[SevenNet-l3i5 (machine-learned potential)] HfZr₅C₄N₂ (C2/m): heat of formation = -1.22 eV atom⁻¹
[r²SCAN] RhPd₄Zn₅ (P4/mmm): lattice parameter a = 3.048 Å, cell length c = 14.82 Å, ρ = 10.32 g/cc, mean nearest-neighbour (NN) spacing = 2.601 Å, shortest nearest-neighbor distance = 2.579 Å
[WC] monteponite (CdO), substitutional tellurium on the cadmium site, with 25% tellurium: D(E) averaged from about 0.4 eV below to about 0.4 eV above EF = 0.320 states/eV per atom
[GGA-PBEsol] Mg₃Rh₂NiIn₃ (P-62m): lowest zone-center optical phonon frequency (negative if imaginary) = 82.48 cm⁻¹
[MS-B86bl] HfMnAu₄ (P4/mmm) (remark: doubtful: it includes the strain energy of another functional's geometry): heat of formation = -0.48 eV atom⁻¹
[HSE] GeSi₅ (C222), neutral silicon-site vacancy (site 1 of 7), supercell of 48 atoms: calculated E_gap (HOMO-LUMO) = 0.000 eV
[LDA] Ge₂TeS₆ (C2/m) (remark: doubtful: it includes the strain energy of another functional's geometry): heat of formation = -0.23 eV atom⁻¹
[SOGGA] Sr2Pd (I4/mmm): D(E) averaged from about 0.4 eV below to about 0.4 eV above EF = 0.647 states/eV per atom